First-principles data

RPBE//rev-vdW-DF2 predicts that the reaction CH$_{2}$C(C)O* + O* → CHC(C)O* + OH* on the Mo(111) surface (remark: not checked against measurements) has a reaction energy (each species adsorbed separately) of 0.43 eV.
PBE0-D3(BJ)//ωB97X-D3(BJ) gives the gas-phase reaction MoCl5 + SiH3NHSiH3 → Mo(N(SiH3)2)Cl4 + HCl (second reactant: a molecular model of an imide bridge; surface modeled: silicon nitride) (remark: not checked against measurements) a reaction enthalpy at 298 K of -23.7 kJ/mol.
B3LYP-D4/C-PCM with no outer waters predicts that aqueous [Sc(HPO4)(H2O)5]⁺ (pentagonal bipyramidal, singlet, ligand bound by 2 phosphoryl O, protonated at phosphoryl O; ligand, in any protonation state: phosphate) has a O-H bond length of the most positive H of 0.971 Å, a zero-point energy of 394.5 kJ/mol and a coordination number of Sc of 7.
r²SCAN ΔSCF on r²SCAN+rVV10 geometries gives a surface O atom (bonded to H and 2 Al, and to Ru of the adsorbate; donating 2 H bonds to O; 0.1 Å above the adsorbate-free surface's top heavy atom) beside the adsorbed product of the step Ru(chd)(CO)3 → Ru(chd)(CO)2* + CO (chd = 1,3-cyclohexadiene) on hydroxylated α-Al2O3(0001), with 15.3 bridging OH per nm² (coverage 0.73 per nm²) (remark: its lab check passed, but had no case like this; the product may have lower forms) a core-level O 1s binding energy (from the vacuum level of the adsorbate-free surface, calibrated to one measured line) of 535.61 eV, a core-level O 1s binding-energy shift (relative to the substrate's own line) of 1.37 eV, an initial-state part of the O 1s shift (relative to the substrate's own line) of 1.25 eV and a final-state (screening) part of the O 1s shift (relative to the substrate's own line) of 0.12 eV.
HSE06 gives interstitial Cr in wurtzite GaN in P63mc (remark: a lower state may be missing; this method missed its lab check on levels) an emission width at 300 K (electron capture at charge +3) of 0.59 eV.
LAK on r²SCAN geometries predicts that InGaZnO4 (R3m) with Ge on 25% of the Zn sites (3.1×10²¹ cm⁻³) (crystal with Ga and Zn in separate layers, periodic array of neutral dopants, at the undoped r2SCAN lattice, no spin-orbit coupling) (remark: not checked against measurements) has a number of free electrons per dopant of 2.
HSE06 on r²SCAN+rVV10 geometries predicts that polar orthorhombic Hf$_{0.5}$Zr$_{0.5}$O$_{2}$ (space group Pca2_1) with 12.5% of the cations replaced by Lu and 12.5% by Nb (stress-free, single Hf$_{12}$Zr$_{12}$Lu$_{4}$Nb$_{4}$O$_{64}$ special quasirandom structure, collective polarization reversal through the Pbcm intermediate with oxygen crossing the cation planes) (remark: not checked against measurements) has a switching barrier of 162.4 meV per formula unit.
ωB97M(2)//PBE0-D3(BJ) gives the gas-phase reaction Zr(NEtMe)(OMe)3 → Zr(NHMe)(OMe)3 + C2H4 (remark: not checked against measurements) a reaction enthalpy at 298 K of 88.1 kJ/mol.
r²SCAN on r²SCAN+rVV10 geometries predicts that intact adsorbed C2H2 on bare Rh(111) (coverage 1.01 per nm²) has a work function with the adsorbate of 4.81 eV.
PBE0-D3(BJ)//ωB97X-D3(BJ) predicts that the gas-phase dissociative ionization e⁻ + PH2(SMe) → PH(SMe)⁺ + H + 2 e⁻ (remark: not checked against measurements) has a thermochemical threshold energy at 0 K of 10.72 eV.
transition-state theory on r²SCAN+rVV10 predicts that the reaction HfCp2Cl2 → Hf(C5H5)2Cl* + Cl* (HfCp2Cl2 = dichlorobis(cyclopentadienyl)hafnium) at a full inhibitor layer of butanethiol (bound by BuSH → C4H9S* + ½ H2; 6.1 per nm²), less one molecule per cell, on bare copper(111) (cell footprint 1.48 nm², gas pressure set to 10 Pa) (remark: not checked against measurements; a product has no bond to the surface, and might desorb; a surface atom is drawn up, over an unknown barrier; an unconfirmed saddle; its electronic state is in doubt; the inhibitors move aside, over an unknown barrier; the product can fall back, so it assumes a further step that takes 1 s; with estimated vibrations) has a log10 of the net rate per site in s⁻¹, ignoring competing reactions (150 °C) of -27.0, a log10 of the net rate per site in s⁻¹, ignoring competing reactions (250 °C) of -24.4 and a log10 of the net rate per site in s⁻¹, ignoring competing reactions (350 °C) of -22.6.
PBE0-D3(BJ) predicts that the gas-phase reaction VEt4 + H2O → VEt3(OH) + C2H6 has a magnitude of the transition state's imaginary frequency of 991 cm-1, a O-H distance in the transition state (breaking bond) of 1.144 Å, a V-C distance in the transition state (breaking bond) of 2.241 Å, a C-H distance in the transition state (forming bond) of 1.469 Å and a V-O distance in the transition state (forming bond) of 2.061 Å.
transition-state theory on PBE0-D3(BJ) predicts that the gas-phase reaction SnH3(tBu) → SnH2 + isobutane (remark: not checked against measurements) has a log10 of the high-pressure rate constant in s⁻¹ (200 °C) of -9.4, a log10 of the high-pressure rate constant in s⁻¹ (300 °C) of -5.3 and a log10 of the high-pressure rate constant in s⁻¹ (400 °C) of -2.5.
HSE06 on r²SCAN geometries predicts that an O atom (bonded to 3 In and 1 Zn; 3.78 Å from the defect) at interstitial H (charge -1; as a hydroxyl; nearest metals Ga at 2.3 Å, In at 2.4 Å, In at 2.6 Å, Zn at 2.7 Å and In at 2.9 Å) in amorphous multicomponent oxide with In, Ga and Zn cations in a mole ratio of 2:1:2 (remark: such values missed their lab check; a learned potential made the glass; metals trap two of the electrons, and in HSE06 such forms are almost never as stable as charge +1) has a quadrupole coupling C_Q of ¹⁷O of 2.83 MHz.
PBE0-D3(BJ)//ωB97X-D3(BJ) predicts that the gas-phase dissociative ionization e⁻ + YCl3(OMe2) → YCl2(OMe2)⁺ + Cl + 2 e⁻ (remark: not checked against measurements) has a thermochemical threshold energy at 0 K of 10.98 eV.
rev-vdW-DF2 on r²SCAN+rVV10 geometries predicts that single Al atom on suspended single-layer 1T-HfS$_{2}$ with one V_S in the top face (remark: not checked against measurements) has a barrier to pass through the sheet from where it lands (from above) of 2.06 eV and a barrier to pass through the sheet from where it lands (from below) of 1.79 eV.